First-principles data

wurtzite AlN (space group P63mc), Hf(Al)-S(N), charge +1, spin 1/2, about Cs symmetry, nucleus: Al with 3 N at 1.85 to 1.86 Å and 1 S at 2.21 Å, 3.75 Å from the atom with the most spin, mean of 2 alike by PBEsol on HSE06 geometries (remark: the isotropic part lacks core polarization) -> isotropic ²⁷Al hyperfine coupling a 8.83 MHz, axial ²⁷Al hyperfine coupling b (A∥ = a + 2b) 1.18 MHz